- Ga3Se2S (P3m1), Bi substituting for S (site 2 of 2), 1 in 6: HSE06+D3(BJ) (remark: doubtful) net μ_spin per cell 1 Bohr magnetons